Simulation summary

compound  symmetry  system  functional  remark  result  measured
KBrF4  I4/mcm  substitutional oxygen impurity at the fluorine site, 1 in every 16 substituted  HSE06  -  calculated maximum gap around the Fermi energy 2.721 eV; calculated energy separation between the highest filled and lowest empty states 2.483 eV; total spin magnetic moment of the cell 1 Bohr magnetons; largest atomic spin magnetic moment 0.469 Bohr magnetons  -
CaV2O5  P21/m  -  MS-B86bl  doubtful  calculated maximum gap around the Fermi energy 1.931 eV  -
Rb3LaCl6  R-3  substitutional sulfur impurity at the chlorine site, 1 in every 18 substituted  HISS  doubtful  calculated maximum gap around the Fermi energy 2.769 eV  -
Mg2Cd3STe4  Cm  substitutional gold impurity at the magnesium site, 1 in every 6 substituted  HSE06  -  calculated maximum gap around the Fermi energy 1.460 eV; calculated energy separation between the highest filled and lowest empty states 0.000 eV  -
CsSbF4  C2  -  r²SCAN+D3(BJ)  -  calculated maximum gap around the Fermi energy 4.866 eV; calculated energy separation between the highest filled and lowest empty states 4.866 eV  -
Mg2CdZnO4  Pm  -  RS-DDH  -  calculated maximum gap around the Fermi energy 3.668 eV; calculated energy separation between the highest filled and lowest empty states 3.668 eV  -
LaAgGeTe3  P21/m  substitutional antimony impurity at the tellurium site (next to 3 Ge and 2 La), 1 in every 12 substituted  HSE06  -  calculated maximum gap around the Fermi energy 0.700 eV; calculated energy separation between the highest filled and lowest empty states 0.170 eV; total spin magnetic moment of the cell 1 Bohr magnetons; largest atomic spin magnetic moment 0.240 Bohr magnetons  -
Sr3VN3  Cmcm  -  evGW0@r²SCAN  -  calculated maximum gap around the Fermi energy 1.407 eV; calculated energy separation between the highest filled and lowest empty states 1.407 eV  -
Pb7Se4Te3  Cm  -  LC-ωPBE  -  calculated maximum gap around the Fermi energy 4.429 eV; calculated energy separation between the highest filled and lowest empty states 4.429 eV  -
NaBaGaF6  P312  Cd substituting for Na, 1 in 6  HSE06  -  calculated maximum gap around the Fermi energy 5.815 eV; calculated energy separation between the highest filled and lowest empty states 1.278 eV; total spin magnetic moment of the cell 1 Bohr magnetons; largest atomic spin magnetic moment 0.305 Bohr magnetons  -
AlTiNbO6  Cc  substitutional cadmium impurity at the aluminum site, 1 in every 4 substituted  CAM-B3LYP  -  calculated maximum gap around the Fermi energy 5.957 eV; calculated energy separation between the highest filled and lowest empty states 5.957 eV; total spin magnetic moment of the cell 1 Bohr magnetons; largest atomic spin magnetic moment 0.723 Bohr magnetons  -
thortveitite-type In2Ge2O7  C2/m  Se substituting for Ge, 1 in 8  r2SCAN  -  calculated maximum gap around the Fermi energy 1.638 eV; calculated energy separation between the highest filled and lowest empty states 1.638 eV  undoped In2Ge2O7 (C2/m): band gap 4.43 eV
NiTa2O6  P42/mnm  -  mBEEF  -  calculated maximum gap around the Fermi energy 2.265 eV; calculated energy separation between the highest filled and lowest empty states 2.265 eV  -
CsCrI3  Pbcn  substitutional chlorine impurity at the iodine site (site 1 of 2), 1 in every 24 substituted  HSEsol  doubtful  calculated maximum gap around the Fermi energy 1.160 eV; calculated energy separation between the highest filled and lowest empty states 1.160 eV  -
Mg5Zn3O8  I4/mmm  Cu substituting for Mg (site 2 of 2), 1 in 10  r²SCAN+D3(BJ)-ATM  -  calculated maximum gap around the Fermi energy 0.953 eV; calculated energy separation between the highest filled and lowest empty states 0.736 eV  -
Cu2ZnSnS4  Pmn21  Bi substituting for S (site 3 of 3), 1 in 16  r²SCAN50  -  calculated maximum gap around the Fermi energy 2.999 eV; calculated energy separation between the highest filled and lowest empty states 2.999 eV; total spin magnetic moment of the cell 1 Bohr magnetons; largest atomic spin magnetic moment 0.280 Bohr magnetons  -